Simulation summary

At the Tersoff (force field) level, Ge3Si [#12] (+0.5% uniaxial deformation along [100]) shows an E_strain of 0.270 meV/atom and a σ (uniaxial, tension positive) of 0.784 GPa. According to PET-MAD-S 1.6 (machine-learned potential), lead metastannate [#140] (+0.75% (001) biaxial strain) has an E_strain of 1.207 meV/atom and an average of the two in-plane principal stresses (tension taken as positive) of 1.889 GPa. At the MACE-MPA-0 (machine-learned potential) level, Ba2Ir3O8 [#12] (-1.2% (001) biaxial strain) shows an E_strain of 1.181 meV/atom and an average of the two in-plane principal stresses (tension taken as positive) of -1.030 GPa. According to PET-MAD-S 1.6 (machine-learned potential), Zr2TiCo2Si3 [Cmc21] (-1% biaxial strain in the (001) plane) has an E_strain of 2.848 meV/atom and an average of the two in-plane principal stresses (tension taken as positive) of -3.120 GPa. At the PBEsol level, Hf4CoP [#124] (-0.75% uniaxial deformation along [001]) (remark: doubtful) shows an E_strain of 0.604 meV/atom. According to PET-OMat-S (machine-learned potential), Y2Zr2Rh3 [#166] ((0001) plane strained biaxially by +1%, remaining dimensions unchanged) has an E_strain of 3.111 meV/atom and an average of the two in-plane principal stresses (tension taken as positive) of 2.274 GPa. At the r2SCAN level, wurtzite indium arsenide [#186] (-0.8% (10-10) biaxial strain) shows an E_strain of 1.290 meV/atom and an average of the two in-plane principal stresses (tension taken as positive) of -0.898 GPa. At the MACE-MPA-0 (machine-learned potential) level, TiMo5Ir2 [P-4m2] (+1.5% uniaxial strain along [100]) shows an E_strain of 2.790 meV/atom and a σ (uniaxial, tension positive) of 3.928 GPa.